DFT results

Crystal	Symmetry	Case	Functional	Result
In2GaAlN4	I-4	+1.5% shear strain between [100] and [001]	GFN1-xTB (tight binding)	energy relative to the unstrained cell 0.519 meV/atom; shear stress 0.753 GPa
In6P3As2Sb	P3m1	(0001) biaxial strain, ε = -0.5%	GGA-PBEsol	energy relative to the unstrained cell 0.512 meV/atom; mean in-plane stress, positive in tension -0.591 GPa
CuAu-ordered Ga0.5Al0.5N	-	(001) biaxial strain, ε = -1%	vdW-DF	energy relative to the unstrained cell 1.868 meV/atom; mean in-plane stress, positive in tension -2.638 GPa
ordered Ga0.75Al0.25As0.75Sb0.25	Cm	under +3.6% shear between [010] and [100]	GGA-PBEsol	energy relative to the unstrained cell 3.022 meV/atom; shear stress 1.106 GPa
FeCo6Pt	P4/mmm	-0.75% biaxial strain in the (110) plane	EAM (force field)	energy relative to the unstrained cell 1.021 meV/atom; mean in-plane stress, positive in tension -1.904 GPa
In2AlNSb2	I-4m2	-2% biaxial strain in the (001) plane	MACE-MPA-0 (machine-learned potential)	energy relative to the unstrained cell 3.549 meV/atom; mean in-plane stress, positive in tension -1.061 GPa
ordered Sn0.25Ge0.25Si0.5O2	Pm	(100) biaxial strain, ε = -2.25%	rigid-ion Morse (force field)	energy relative to the unstrained cell 14.46 meV/atom; mean in-plane stress, positive in tension -11.09 GPa
KSbN2O8	R-3	+3% equibiaxial strain in (0001), other strain components zero	GGA-PBE	energy relative to the unstrained cell 8.553 meV/atom; mean in-plane stress, positive in tension 3.670 GPa
Bi2SeTe2	-	freestanding sheet, ΔL/L_0 = +2% along the in-plane direction orthogonal to a shortest lattice vector, other dimensions clamped	CHGNet 0.3.0+D3(BJ) (machine-learned potential)	energy relative to the unstrained cell 0.406 meV/atom; uniaxial stress, positive in tension 0.214 N/m
CaTl2Si2	P4mm	(110) biaxial strain, ε = -0.5%	GGA-PBEsol	energy relative to the unstrained cell 0.323 meV/atom; mean in-plane stress, positive in tension -0.350 GPa
ordered BaZr0.5Ti0.5O3	Fm-3m	-1% [110] uniaxial strain	PET-OMAD-S (machine-learned potential)	energy relative to the unstrained cell 1.031 meV/atom; uniaxial stress, positive in tension -2.473 GPa
Sr3MgPtO6	R-3c	-2.4% [1-100] uniaxial strain	PET-OMat-S (machine-learned potential)	energy relative to the unstrained cell 3.861 meV/atom; uniaxial stress, positive in tension -3.751 GPa